{"compound": "Al2SSe2", "space_group": "I41md", "method": "GGA-PBEsol", "lowest zone-center optical phonon frequency (negative if imaginary) [cm-1]": 62.77, "relative permittivity εr (electronic contribution, averaged over directions)": 4.858, "orientation-averaged phonon thermal conductivity at 300 K [W/(m·K)]": 2.884, "κL (⊥ c, 300 K) [W/(m·K)]": 2.996, "mean κ_lat of the monoisotopic crystal at T = 300 K [W/(m·K)]": 2.914, "directionally averaged long-wavelength refractive index": 2.204}
{"compound": "SrSiAs2", "space_group": "I-42d, No. 122", "method": "DD-RSH-CAM", "calculated min. direct gap [eV]": 1.692}
{"compound": "Pt7Ag", "space_group": "Fm-3m", "system": "on the lattice of Pt7Ni", "method": "HSE", "calculated band gap [eV]": 0.00}
{"compound": "Rh2Re", "space_group": "Cmcm, No. 63", "system": "at 7.5 GPa", "method": "r²SCAN", "distance from Rh to its farthest first-shell neighbor [Å]": 2.743, "volume change [%]": -2.111}